Calculated properties

Cu₂InAlO₄ (P3̄m1, #164), +3.6% uniaxial strain along [1-100], other dimensions held | MACE-MPA-0+D3(BJ) (machine-learned potential) (remark: without LO-TO splitting) | highest zone-center phonon frequency 709 cm-1
Ta₂VN₃ (P6̄2m, #189) | PBE | formation energy -1.14 eV/atom